A (001) slab of B20 nickel monosilicide (P213, #198) (film 8.9 angstroms in thickness) was studied in DFT (LDA), where its average DOS within approximately ±0.2 eV of the Fermi level equals 0.312 states/eV per atom.
cubic dimagnesium stannide was studied in PBE+D3(BJ) (remark: doubtful), where its average DOS within approximately ±0.2 eV of the Fermi level equals 0.089 states/eV per atom.
Within DFT-r2SCAN, a (101) slab of Pb2Pd (I4/mcm, #140) (film 9.1 angstroms in thickness) is found to have an average DOS within approximately ±0.2 eV of the Fermi level of 0.554 states/eV per atom.
Within r2SCAN+D4, a (001) slab of rock-salt lanthanum monoantimonide (film 13.1 angstroms in thickness) (remark: doubtful) is found to have an average DOS within approximately ±0.2 eV of the Fermi level of 0.046 states/eV per atom.